Computed values

formula & symmetry & system & theory & result & lab value \\
\hline
TlCa$_{2}$AsTe$_{4}$ & P2$_{1}$/m, #11 & - & r²SCAN & ρ 5.59 g/cm^3; energy relative to the most stable decomposition products 33 meV per atom; cohesion energy 3.28 eV atom⁻¹ & - \\
LuPt$_{2}$Te$_{6}$ & P$\bar{3}$m1, #164 & - & r²SCAN & min. plasma freq. over all directions 2.00 eV; maximum plasma frequency over all directions 2.98 eV; rms Fermi velocity 5.57 10⁵ m/s; resistivity × mean free path (ρλ) 39.0 10⁻¹⁶ Ω m²; minimum ρλ over the transport axes 32.3 10⁻¹⁶ Ω m²; resistivity–mean free path product along the least favorable axis 66.3 10⁻¹⁶ Ω m² & - \\
MgH$_{2}$ & Pbcn, #60 & - & r²SCAN+rVV10 & ΔE$_{f}$ -0.3 eV atom⁻¹ & MgH2 (rutile, P42/mnm): formation enthalpy = -0.26 eV/atom \\
B1 BaO & - & gap: G0W0 & the Bethe-Salpeter equation (on r²SCAN's bands, from G0W0's gap) & calculated energy of the lowest optically active exciton (with E$_{g}$ from G0W0) 3.67 eV & - \\
Pt$_{2}$ZrSn & P6$_{3}$/mmc, #194 & - & r²SCAN & mean atomic volume 19 Å³/atom & - \\
YRe$_{2}$ & Fd$\bar{3}$m, #227 & - & anisotropic Eliashberg theory in PBEsol & T$_{c}$ (aniso. Eliashberg) 7.4 K & YRe2 (C14, P63/mmc): superconducting temperature = 1.83 K \\
K5Nb4SbO15 & Cm & - & r²SCAN & net magnetization 0.0 μB per atom & - \\
Li$_{3}$InTe$_{2}$I$_{2}$ & P4/mmm, #123 & - & r²SCAN+rVV10 & ΔE$_{f}$ -0.9 eV atom⁻¹ & - \\